Calculated properties

DFT-r2SCAN run on ordered BaAu2Ge0.5Si1.5 (space group P-4m2, tetragonal) finished: Ba 5p orbital occupancy per atom = 6.0, EF-referenced center of mass of the occupied Ba 5p partial DOS = -13.23 eV, Au 5d orbital occupancy per atom = 9.6, EF-referenced center of mass of the occupied Au 5d partial DOS = -5.15 eV, Ge 4s orbital occupancy per atom = 1.7, EF-referenced center of mass of the occupied Ge 4s partial DOS = -8.27 eV
DFT-r2SCAN run on Cu3Au (space group P63/mmc) finished: enthalpy of formation = -0.03 eV per atom; vs experimental value: Cu3Au (phase not stated): formation enthalpy -0.0712 eV/atom (298 K)
DFT-r2SCAN run on Nb4In2CN (space group P-3m1, trigonal) finished: enthalpy of formation = -0.60 eV per atom
DFT-r2SCAN run on MgPd2Al2 (space group P4/mbm, tetragonal) finished: real permittivity ε′ at 633 nm = -2.8, imaginary dielectric function ε2(633 nm) = 21
DFT-r2SCAN run on Y4Rh (space group Pm) finished: Y–Rh nearest-neighbor distance = 2.73 Å
DFT-r2SCAN run on BiSnF5 (space group Cm, monoclinic) finished: elastic stiffness C44 = 17.0 GPa, elastic stiffness C55 = 9.1 GPa, elastic stiffness C66 = 14.4 GPa, elastic stiffness C15 = 5.2 GPa, elastic stiffness C25 = 1.3 GPa, elastic stiffness C35 = 8.9 GPa
DFT-r2SCAN run on ZrAgZnSn (space group Pmmm) finished: main component Vzz of the EFG tensor at Zn = 4.41 ×10²¹ V/m², η of the EFG at Zn = 0.71, magnitude of e²qQ/h at the Zn site = 13.0 MHz, highest-frequency Zn NQR line = 3.61 MHz, main component Vzz of the EFG tensor at Sn = 23.4 ×10²¹ V/m², η of the EFG at Sn = 0.15
DFT-r2SCAN run on LaAg2BiO2S2 (space group P4mm, tetragonal) finished: Ag 4d orbital occupancy per atom = 9.8, occupied Ag 4d band center relative to the valence band maximum = -3.47 eV, La 5d orbital occupancy per atom = 1.2, occupied La 5d band center relative to the valence band maximum = -3.28 eV, La 4f orbital occupancy per atom = 0.2, occupied La 4f band center relative to the valence band maximum = -2.39 eV
DFT-r2SCAN run on ordered Ba0.5Sr0.5Ni2Si (space group P-6m2, hexagonal) finished: Ba 5d PDOS at EF (states/eV/Ba atom) = 0.59, Sr 4d PDOS at EF (states/eV/Sr atom) = 0.33, Ni 3d PDOS at EF (states/eV/Ni atom) = 0.60, Si 3p PDOS at EF (states/eV/Si atom) = 0.44
DFT-r2SCAN run on LaNiCN (space group P4/nmm) finished: La 5d PDOS at EF (states/eV/La atom) = 0.33, La 4f PDOS at EF (states/eV/La atom) = 0.093, Ni 3d PDOS at EF (states/eV/Ni atom) = 0.46, C 2p PDOS at EF (states/eV/C atom) = 0.25, N 2p PDOS at EF (states/eV/N atom) = 0.11
r²SCAN+U+rVV10 run on Tl2Fe2Cl7 (space group Cm, monoclinic) finished: elastic stiffness C11 = 15.7 GPa, elastic stiffness C12 = 4.3 GPa, elastic stiffness C13 = 10.2 GPa, elastic stiffness C22 = 13.1 GPa, elastic stiffness C23 = 9.0 GPa, elastic stiffness C33 = 19.4 GPa
DFT-HSE06 run on 6H-perovskite Ba3ZnOs2O9 finished: calculated smallest direct gap = 2.54 eV
DFT-r2SCAN run on LuCrB4 (space group Pbam, orthorhombic) finished: shear elastic modulus = 218 GPa, elastic modulus (E) = 487 GPa, Poisson's ratio = 0.12, ρ_calc = 7.95 g/cm^3, bulk modulus = 211 GPa, Ranganathan–Ostoja-Starzewski anisotropy index = 0.07
DFT-r2SCAN run on La2PdAl3 (space group P63/mmc, hexagonal) finished: Al 3p orbital occupancy per atom = 2.1, EF-referenced center of mass of the occupied Al 3p partial DOS = -2.53 eV
r²SCAN+rVV10 run on Pa(HPO3)2 (space group P-3m1, trigonal) finished: Pa 6d orbital occupancy per atom = 1.4, occupied Pa 6d band center relative to the valence band maximum = -7.05 eV, Pa 5f orbital occupancy per atom = 1.7, occupied Pa 5f band center relative to the valence band maximum = -2.30 eV, H 1s orbital occupancy per atom = 1.0, occupied H 1s band center relative to the valence band maximum = -7.20 eV
DFT-r2SCAN run on MgIn2 (space group P2/m, monoclinic) finished: average Bader charge of Mg = 1.42 e, average Bader charge of In = -0.71 e